Simulation summary

Mo2WSTe3Se2 [Cm]
functional: HSE12
calculated bandgap energy: 1.58 eV

Al3Ga3N5P [Cm], carbon atom occupying a nitrogen lattice site (site 1 of 5), 1 in 15
functional: MACE-MPA-0 (machine-learned potential)
ΔE_sub: 1.81 eV

NbTi5C2N4 [P3m1], neutral antisite niobium on the titanium sublattice (site 4 of 5), 48-atom cell
functional: GGA-PBEsol
remark: doubtful: the cells may differ in a second way, such as a distortion that only some of them made, so their differences needn't come from the stated change
average DOS within approximately ±0.4 eV of the Fermi level: 0.328 states/eV per atom

Cu4FeSe4 [I-42m]
functional: r²SCAN
average DOS within approximately ±0.4 eV of the Fermi level: 0.353 states/eV per atom
spin polarisation in the vicinity of the Fermi level: 54.48 %
largest local spin magnetic moment μ_spin: 3.333 μB

CdNiF6 [R-3], neutral vacant nickel site, 32-atom cell
functional: r²SCAN
avg. 1NN radial relaxation around the defect (+ outward, − inward): -0.049 angstrom
maximum host-atom displacement: 0.918 angstrom

Pt2IrRuLa8 [P2/m], neutral native ruthenium interstitial, 24-atom cell
functional: SOGGA
average DOS within approximately ±0.4 eV of the Fermi level: 0.885 states/eV per atom

InCaO2Cl [C2/m]
functional: HSE
shortest interatomic contact: 2.053 angstrom

Al3Ta5 [Cmmm]
functional: SCAN
average DOS within approximately ±0.4 eV of the Fermi level: 0.593 states/eV per atom

ZnHg3CdTe5 [R3m], (11-20) facet, 6.8 Å film
functional: r²SCAN
ionization potential: 5.24 eV

La2Pd5P2 [P4/mmm]
functional: r²SCAN
average DOS within approximately ±0.4 eV of the Fermi level: 0.283 states/eV per atom

SnMoTi [I4/mmm], (110) facet, 6.7 Å film
functional: r2SCAN+D3(BJ)
average DOS within approximately ±0.2 eV of the Fermi level: 0.989 states/eV per atom

NaFrH2 [P4/nmm], neutral native hydrogen interstitial, 32-atom cell
functional: PBEsol+SOC
maximum absolute m_orb over all atomic sites: 0.001 μB

Al2AgMn [P4/mmm], (110) facet, 9.8 Å film
functional: PBEsol+DMFT
calculated bandgap energy: 0.00 eV

Mn2Cu2Ca3As4 [P-3m1]
functional: DFT-LDA
average DOS within approximately ±0.4 eV of the Fermi level: 0.268 states/eV per atom
largest local spin magnetic moment μ_spin: 4.165 μB

CrCoP2 [P21/m], (001) facet, 5.8 Å film
functional: HSE03
remark: doubtful
workfunction: 5.39 eV

TaAt4 [C2/m], iodine atom occupying an astatine lattice site (site 3 of 3), 1 in 24
functional: HSE06+D3(BJ)
calculated maximum gap around the Fermi energy: 0.796 eV
calculated HOMO-LUMO gap: 0.796 eV

δ-Al3Pd2 [P-3m1]
functional: r²SCAN
length of lattice vector a: 4.216 angstrom
cell length c: 5.165 angstrom
expt.: a = 4.216, c = 5.166 Å (hexagonal, X-ray diffraction)

Hg3S2Se [P3m1], (11-20) facet, 4.2 Å film
functional: HSE
calculated direct band gap: 1.977 eV

rhombohedral BTO, sodium atom occupying a barium lattice site, 1 in 9
functional: r²SCAN
ΔE_sub: 5.11 eV

MoWPd2Pt2 [Pmm2]
functional: DFT-LDA
average DOS within approximately ±0.4 eV of the Fermi level: 0.594 states/eV per atom

Zr2AuB2 [Cmmm]
functional: r²SCAN
average DOS within approximately ±0.2 eV of the Fermi level: 0.467 states/eV per atom

PtRuBaO6 [P312], (11-20) facet, 7.9 Å film
functional: MACE-MPA-0 (machine-learned potential)
surface energy per unit area: 0.70 J m-2

Mg2CdZnTe4 [R3m], (11-20) surface, 4.5 Å film
functional: HISS
ionization potential: 6.46 eV

AlAgAu4Mg2 [R-3m], (11-20) facet, 11.4 Å film
functional: r²SCAN
average DOS within approximately ±0.2 eV of the Fermi level: 0.302 states/eV per atom

VBa2S4 [I4/mmm]
functional: MACE-MPA-0 (machine-learned potential)
remark: without LO-TO splitting
highest Γ-point phonon frequency: 253 cm-1

PdNb2Te6, Mo substituting for Nb in a sheet, 1 in 6
functional: r2SCAN+SOC
workfunction: 4.66 eV

Pt6FeCr [P4/mmm]
functional: r²SCAN
length of lattice vector a: 3.895 angstrom
cell length c: 7.801 angstrom

Al3RhRu3Ti [P4mm]
functional: r2SCAN-L
calculated bandgap energy: 0.00 eV

PdPt3Ca2Si4 [C222], neutral antisite palladium on the platinum sublattice (4-fold site), 30-atom cell, from the pure elements
functional: MACE-MPA-0 (machine-learned potential)
defect formation energy: 0.39 eV

Sn4Au3Ba2Ge [P-4m2]
functional: r²SCAN
length of lattice vector a: 4.873 angstrom
cell length c: 11.16 angstrom

Y5N [R-3m]
functional: PET-OMAD-S (machine-learned potential)
formation enthalpy: -0.59 eV atom⁻¹

tantalum diarsenide [C2/m], aluminum atom occupying an arsenic lattice site (8-fold site), 1 in 32
functional: optB88-vdW
calculated HOMO-LUMO gap: 0.000 eV